Computed values

According to r2SCAN, monoclinic intermetallic NbAl (Cm) has a mean distance from the Nb site to its first shell of neighbours of 2.927 Å.